Calculated properties

With transition-state theory on optB88-vdW//r2SCAN+rVV10, we obtain for the reaction OH* + APTES → C9H22NO3Si* + H2O (APTES = (3-aminopropyl)triethoxysilane) on amorphous SiO₂ with 4.1 OH per 100 Å² of surface (at a gas pressure of 10 Pa, in a 1.45 nm² simulation cell) (remark: r2SCAN+rVV10 missed its lab check on sticking probabilities; a lower path may exist; one patch of a glass that a learned potential made; the slab has a lower form; with estimated vibrations) a log10 k_fwd (k_fwd in s⁻¹, adsorbed reactant) at 250 °C of -2.5.

Calculations on the reaction HfCpCl3 → Hf(C5H5)Cl2* + Cl* (HfCpCl3 = trichloro(cyclopentadienyl)hafnium) on clean (0001) facet of Ru (at a gas pressure of 10 Pa, in a 1.01 nm² simulation cell) with transition-state theory on optB88-vdW//r2SCAN+rVV10 (remark: r2SCAN+rVV10 missed its lab check on sticking probabilities; the adsorbed molecule has a nearly broken bond) yield a log10 k_fwd (k_fwd in s⁻¹, adsorbed reactant) at 250 °C of 6.4.

With transition-state theory on HSE06-D3(BJ)//r2SCAN+rVV10, we obtain for the reaction O-H* + HfCp(NMe2)3 → O-Hf(NMe2)3* + CpH (HfCp(NMe2)3 = (cyclopentadienyl)tris(dimethylamido)hafnium) on amorphous HfO₂ with 6.7 OH per 100 Å² of surface (at a gas pressure of 10 Pa, in a 1.19 nm² simulation cell) (remark: r2SCAN+rVV10 missed its lab check on sticking probabilities; a higher saddle may lie on the way; crowded by its periodic images; includes a rearrangement of the surface; one patch of a glass that a learned potential made; other bonds change too; with estimated vibrations) a log10 k_fwd (k_fwd in s⁻¹, adsorbed reactant) at 250 °C of 1.7.

With transition-state theory on rev-vdW-DF2//r2SCAN+rVV10, we obtain for the reaction SiMe(NMe2)3 → SiMe(NMe2)2* + NMe2* (SiMe(NMe2)3 = tris(dimethylamino)(methyl)silane) on amorphous Al2O3 with 7.2 OH per nm² (1.11 nm² cell, gas at 10 Pa) (remark: this method missed its lab check on sticking probabilities; a lower path may exist; one patch of a glass that a learned potential made; the slab has a lower form; with estimated vibrations) a log10 k_fwd (k_fwd in s⁻¹, adsorbed reactant) at 250 °C of -4.6.

With transition-state theory on rev-vdW-DF2//r2SCAN+rVV10, we obtain for the reaction [C2H3O2]* + Ti(NMe2)4 → NMe2* + [C2H3O2]Ti(NMe2)3 (Ti(NMe2)4 = tetrakis(dimethylamido)titanium) at a full inhibitor layer of acetic acid (bound by AcOH + NH2* → C2H3O2* + NH3; 4.3 per nm²), less one molecule per cell, on amorphous Si₃N₄ surface with 4.3 NH₂ nm⁻² and 4.3 NH nm⁻² (at a gas pressure of 10 Pa, in a 1.16 nm² simulation cell) (remark: not checked against measurements; its edge-sharing tetrahedra may be unusually reactive; one patch of a glass that a learned potential made; the slab has a lower form; with estimated vibrations) a log10 k_fwd (k_fwd in s⁻¹, adsorbed reactant) at 250 °C of -16.5.

Calculations on the reaction MoCl5 → MoCl4* + Cl* at a full inhibitor layer of methanethiol (bound by MeSH → CH3S* + ½ H2; 8.1 per nm²), less one molecule per cell, on bare W(110) (1.48 nm² cell, gas at 10 Pa) with transition-state theory on optB88-vdW//r2SCAN+rVV10 (remark: not checked against measurements; each molecule is taken to wait as the bound ion; the adsorbed precursor is ionized, so this holds only at about one per cell; the reference layer relaxed to a lower form; with estimated vibrations) yield a log10 k_fwd (k_fwd in s⁻¹, adsorbed reactant) at 400 °C of 1.8.